| Compound | Case | Method | Remark | ¹⁷O quadrupolar coupling constant C_Q [MHz] |
|---|---|---|---|---|
| low-density a-InGaZnO4 (ρ = 5.53 g/cm³) | O atom (bonded to 2 In and 1 Zn; to 3 In without the defect; 2.53 Å from the defect) at interstitial H (charge +1; as a hydroxyl; nearest metals Zn at 2.5 Å, In at 2.6 Å, In at 2.6 Å, In at 2.7 Å and Ga at 2.9 Å) | HSE06 on r2SCAN geometries | such values missed their lab check; a learned potential made the glass | 4.10 |